First-principles data

1. orthorhombic Si2GeO6 in C222, no. 21, uniaxial [100] strain of +1.6%: PBEsol+D3 computed lowest direct bandgap 4.527 eV
2. trigonal Ga2NP in P3m1, no. 156: DFT (PBE) cell volume per atom 16.1 Å^3/atom